Simulation summary

HSE06, as a correction to r²SCAN predicts that Ca3Al2O6(01-12) surface in No. 166 (atoms: as cut) has an ionisation energy by HSE06 of 5.29 eV and an electron affinity by HSE06 of 0.59 eV.
HSE06, as a correction to r²SCAN+rVV10 predicts that ordered GeTe0.75Se0.25(010) surface in No. 13 (remark: about 0.4 eV less on a face of like energy; the crystal distorts in a learned potential) has an ionisation energy by HSE06 of 4.58 eV and an electron affinity by HSE06 at the most stable face of 3.99 eV.
HSE06, as a correction to r²SCAN+rVV10 predicts that La6IrO12(0001) surface in No. 148 has an ionisation energy by HSE06 of 6.26 eV and an electron affinity by HSE06 at the most stable face of 4.00 eV.
HSE06, as a correction to r²SCAN+rVV10 predicts that the (100) surface of defect chalcopyrite CdAl2Te4 in I-4 (remark: about 0.4 eV less on a face of like energy) has an ionisation energy by HSE06 of 6.39 eV and an electron affinity by HSE06 at the most stable face of 3.93 eV.
HSE06, as a correction to r²SCAN+rVV10 gives AgCd2AlSe4(101) surface in No. 121 an ionisation energy by HSE06 of 6.28 eV and an electron affinity by HSE06 of 4.42 eV.
HSE06, as a correction to r²SCAN+rVV10 predicts that the (0001) surface of CaCd4O5 in P-6m2 has an ionisation energy by HSE06 of 5.56 eV and an electron affinity by HSE06 of 4.27 eV.
HSE06, as a correction to r²SCAN+rVV10 predicts that ordered As2Te0.75S2.25(001) surface in No. 2 has an ionisation energy by HSE06 of 5.36 eV and an electron affinity by HSE06 of 4.33 eV.
HSE06, as a correction to r²SCAN+rVV10 predicts that GeSeS(100) surface in No. 14 has an ionisation energy by HSE06 of 6.53 eV and an electron affinity by HSE06 at the most stable face of 3.91 eV.
HSE06, as a correction to r²SCAN+rVV10 gives ZnFeSi2O6(110) surface in No. 15 (remark: about 0.8 eV less on a face of like energy) an ionisation energy by HSE06 of 6.24 eV and an electron affinity by HSE06 at the most stable face of 3.37 eV.
HSE06, as a correction to r²SCAN+rVV10 predicts that FeNbO4(001) surface in No. 12 has an ionisation energy by HSE06 of 7.67 eV and an electron affinity by HSE06 at the most stable face of 4.01 eV.
HSE06, as a correction to r²SCAN+rVV10 gives LiAlTeSe(010) surface in No. 33 an ionisation energy by HSE06 of 6.42 eV and an electron affinity by HSE06 at the most stable face of 2.82 eV.
HSE06, as a correction to r²SCAN+rVV10 gives γ-GeTe(100) surface an ionisation energy by HSE06 of 4.39 eV and an electron affinity by HSE06 at the most stable face of 3.98 eV. As measured, GeTe (R3m) has an electron affinity of 4.2 eV (2e+20 carriers per cm³, from Al-Al2O3-GeTe junction, tunnelling).
HSE06, as a correction to r²SCAN+rVV10 gives ordered GaSe0.75S0.25(0001) surface in No. 187 an ionisation energy by HSE06 of 5.45 eV and an electron affinity by HSE06 at the most stable face of 3.61 eV.
HSE06, as a correction to r²SCAN+rVV10 predicts that Na3Ca3AlSb4(10-10) surface in No. 186 (atoms: as cut, against: water) has an ionisation energy by HSE06 of 2.30 eV and an electron affinity by HSE06 of 1.45 eV.
HSE06, as a correction to r²SCAN+rVV10 predicts that the (010) surface of Cs2Ag2ZrTe4 in C222 has an ionisation energy by HSE06 of 2.66 eV and an electron affinity by HSE06 at the most stable face of 0.82 eV.
HSE06, as a correction to r²SCAN+rVV10 gives KNbSBr4(100) surface in No. 5 an ionisation energy by HSE06 of 7.55 eV and an electron affinity by HSE06 of 5.04 eV.
HSE06, as a correction to r²SCAN predicts that γ-Ca2SiO4(010) surface (against: SiC) (remark: about 0.4 eV more on a face of like energy) has an ionisation energy by HSE06 of 5.93 eV and an electron affinity by HSE06 of 0.00 eV.
HSE06, as a correction to r²SCAN+rVV10 predicts that Rb2MnF8(001) surface in No. 62 (remark: the crystal distorts in a learned potential) has an ionisation energy by HSE06 of 9.50 eV and an electron affinity by HSE06 at the most stable face of 7.40 eV.
HSE06, as a correction to r²SCAN+rVV10 gives wolframite-type ScTaO4(010) surface in No. 13 an ionisation energy by HSE06 of 8.27 eV and an electron affinity by HSE06 at the most stable face of 2.37 eV.
HSE06, as a correction to r²SCAN+rVV10 predicts that LiSrAlF6(10-10) surface in No. 163 has an ionisation energy by HSE06 of 10.51 eV and an electron affinity by HSE06 at the most stable face of 0.68 eV.
HSE06, as a correction to r²SCAN+rVV10 predicts that the (111) surface of CsAlO2 in Fd-3m (remark: from the mean of two faces 1.7 eV apart; about 0.7 eV less on a face of like energy) has an ionisation energy by HSE06 of 5.32 eV and an electron affinity by HSE06 of -0.90 eV.
HSE06, as a correction to r²SCAN+rVV10 gives the (0001) surface of Cu3ScSe3 in R-3 (remark: about 0.8 eV less on a face of like energy) an ionisation energy by HSE06 of 5.95 eV and an electron affinity by HSE06 at the most stable face of 4.31 eV.
HSE06, as a correction to r²SCAN+rVV10 predicts that the (102) surface of Cu2MgGeSe4 in I-42m has an ionisation energy by HSE06 of 5.81 eV and an electron affinity by HSE06 of 4.55 eV.
HSE06, as a correction to r²SCAN+rVV10 predicts that alpha-Bi2O3(010) surface has an ionisation energy by HSE06 of 5.52 eV and an electron affinity by HSE06 of 2.20 eV.
HSE06, as a correction to r²SCAN+rVV10 predicts that the (001) surface of CuTaO3 in C2/m (remark: about 0.5 eV more on a face of like energy; a learned potential puts a cut that couldn't be used 0.13 J/m² lower) has an ionisation energy by HSE06 of 6.20 eV and an electron affinity by HSE06 at the most stable face of 3.28 eV.
HSE06, as a correction to r²SCAN+rVV10 gives stannite-type Cu2CdSiTe4(102) surface (against: water) an ionisation energy by HSE06 of 5.31 eV and an electron affinity by HSE06 of 4.02 eV.
HSE06, as a correction to r²SCAN+rVV10 gives the (10-10) surface of CaP in P-62m (against: water) an ionisation energy by HSE06 of 3.32 eV and an electron affinity by HSE06 of 2.30 eV.
HSE06, as a correction to r²SCAN+rVV10 predicts that IrSn3S(111) surface in No. 15 has an ionisation energy by HSE06 of 4.43 eV and an electron affinity by HSE06 of 4.00 eV.
HSE06, as a correction to r²SCAN+rVV10 gives orthorhombic perovskite CaZrS3(010) surface (remark: from the mean of two faces 1.5 eV apart; about 0.9 eV more on a face of like energy) an ionisation energy by HSE06 of 6.00 eV and an electron affinity by HSE06 of 3.98 eV.
HSE06, as a correction to r²SCAN+rVV10 gives ordered Ga0.2Al0.8Sb(010) surface in No. 44 an ionisation energy by HSE06 of 5.08 eV and an electron affinity by HSE06 at the most stable face of 3.49 eV.
HSE06, as a correction to r²SCAN+rVV10 gives Ag3InAl2Te6(110) surface in No. 82 an ionisation energy by HSE06 of 5.59 eV and an electron affinity by HSE06 at the most stable face of 3.75 eV.
HSE06, as a correction to r²SCAN+U+rVV10 gives the (010) surface of RbGdW2O8 in C2/c an ionisation energy by HSE06 of 5.50 eV and an electron affinity by HSE06 of 0.41 eV.